Cmcm Ta3N5(001) on Pnma MoO3(100) | r2SCAN+rVV10 with HSE06 band edges | valence offset (film less substrate): 2.57 eV | conduction offset (film less substrate): 1.61 eV
Fm-3m SrF2(110) on Pca21 ZrO2(110) | r2SCAN+rVV10 with HSE06 band edges | valence offset (film less substrate): -2.83 eV | conduction offset (film less substrate): 0.744 eV
cubic Si (110)/orthorhombic Y3TaO7 (100) heterojunction, fit 3 | r2SCAN+rVV10 with HSE06 band edges | valence offset (film less substrate): 3.33 eV | conduction offset (film less substrate): -0.617 eV
cubic LiI (100)/orthorhombic PbZrO3 (001) heterojunction | r2SCAN+rVV10 with HSE06 band edges | valence offset (film less substrate): 0.985 eV | conduction offset (film less substrate): 2.42 eV